First-principles data

substitutional Sb on a Si site at the C54 TiSi2(001)/Ti-terminated TiN(111) coincidence interface, one solute atom per 1.38 nm², matched at 7:19 surface cells, rotated by 4.2°, TiN strained by -3.1% and -3.6%, with a the shortest axis and c the longest
functional: r2SCAN meta-GGA
remark: not checked against measurements; an idealized interface, with no sites tried inside the TiN; may not be fully relaxed; the host has moments that may be an artifact; the interface was relaxed in a higher electronic state; the conductor would break within itself first
free-surface segregation energy from a substitutional site in bulk TiSi2 (negative if bound) (solute on the TiSi2 fracture surface): -1.64 eV